Simulation summary

ordered W0.4Mo0.6S0.8Se1.2 in Cm, two-dimensional crystal, 2-layer stack | r2SCAN+D3(BJ) | avg. NN distance rNN: 2.450 Å | vertical distance between the top and bottom atoms: 9.944 Å | mean interlayer d-spacing: 6.433 Å
SrTiSn3 (11-20) in P63/mmc, 3.5 Å thick film | vdW-DF-cx | calculated electronic band gap: 0.00 eV
ordered Ta1.5Nb0.5CN in P-6m2 | N12 | near-Fermi-level density of states (DOS, window half-width ≈ 0.2 eV): 0.542 states/eV per atom
CaPt3Ga2 in P6/mmm | r2SCAN+SOC | atomic volume: 17.7 A^3/atom
LaFAt2 in R3m | r2SCAN+rVV10+SOC | calculated electronic band gap: 1.62 eV
silver thioarsenate in Pmn21, Cu at the As position, 1 out of 4 | r2SCAN | substitution energy E_sub: 1.93 eV
Ta2RuCo5 in Cmmm | PBEsol | enthalpy of formation: -0.25 eV atom⁻¹
La2SnO5 in Pbam | HSE06 | B0: 160 GPa
HfSn2S2Se4, N at the S position in a sheet, 1 out of 6 | r2SCAN | electron work function: 6.36 eV
Cs2PtH4 in P42/mnm | PBEsol | atomic volume: 22.9 A^3/atom
BaMo2F8 in Immm | PBEsol (remark: not the ground state) | net magnetic moment μ: 0.55 μ_B/atom
Ti2PtGe2 in P4/mbm | HSE06 | calculated electronic band gap: 0.00 eV
Sc2In3 in P4/m, (100) surface, 17.7 Å film | r2SCAN+D3(BJ) | near-Fermi-level density of states (DOS, window half-width ≈ 0.2 eV): 0.671 states/eV per atom
Fe15GaGe4 in P4/mmm, Si substituting for Ge (site 2 of 2), 25% Si | r2SCAN | near-Fermi-level density of states (DOS, window half-width ≈ 0.4 eV): 0.471 states/eV per atom | spin polarization around the Fermi energy: -4.32 % | total spin moment per cell: 38.1 Bohr magnetons | max. atomic spin moment ms: 2.734 Bohr magnetons
ordered Pb2SnSe2.5Te0.5 in P3m1, In at the Pb position (site 1 of 4), 1 out of 12 | r2SCAN+rVV10 (remark: doubtful: the moment doesn't fit the electron count, so bands are partly filled on this k-mesh) | total spin moment per cell: 0.556 Bohr magnetons | max. atomic spin moment ms: 0.128 Bohr magnetons
In4GaBAs6 in Pm | PBEsol | reflectance at 589 nm: 39.93 % | refractive index at 589 nm: 3.969 | optical constant k at λ = 589 nm: 1.319 | refractive index at 193 nm: 1.054 | optical constant k at λ = 193 nm: 2.422